DFT results

Formula	Functional	Remark	Result
Al migration in bulk fcc Rh	RPBE	the same calculation in r2SCAN missed its lab check	energy difference between substitutional Al and the most stable state of Al there 0.00 eV; substitutional aluminum–rhodium vacancy pair energy relative to the most stable aluminum state there 1.66 eV
Al transport along the (11-23)/[1-100] symmetric tilt grain boundary in hexagonal close-packed Ru	RPBE	the same calculation in r2SCAN missed its lab check	energy difference between substitutional Al and the most stable state of Al there 0.00 eV; substitutional aluminum–ruthenium vacancy pair energy relative to the most stable aluminum state there 1.46 eV; interstitial or interstitialcy Al defect energy, with the most stable Al state there as zero 1.58 eV